compound	space group	case	functional	density of states within about 0.4 eV of the Fermi level [states/eV per atom]	spin polarisation near the Fermi level [%]	net spin moment of the cell [μB]	largest spin moment on one atom [μB]
TiMoTe₄	P6̄m2, no. 187	vanadium at the Ti position, with 25% vanadium	optB86b-vdW	0.419	20.65	1.673	1.186